| Formula | Symmetry | Theory | net magnetization [Bohr magnetons per atom] |
|---|---|---|---|
| PdZrTe4 | Pc | r2SCAN meta-GGA | 0.00 |
| SrPb2Sb2 | P-3m1 | HSE06 hybrid DFT | 0.00 |